First-principles data

DFT-r2SCAN gives PbGe3C2 (P3m1) (on the lattice of SnGe3C2) a density of states N(E) averaged over approximately EF ± 0.2 eV of 0.110 states/eV per atom.